DFT results

- monoclinic HfIr2NiSi4 (Pm): PET-OMat-S (machine-learned potential) atomic volume 14.8 Å³ per atom
- tetragonal Ti5Se4 (I4/m), ε_biax = +1.5% in the (001) plane: PET-MAD-S 1.6 (machine-learned potential) atomic volume 18.6 Å³ per atom
- monoclinic Pd3CoB4 (Pm): WC atomic volume 9.7 Å³ per atom
- Al3NPAs (P3m1): DFT-PBE atomic volume 18.0 Å³ per atom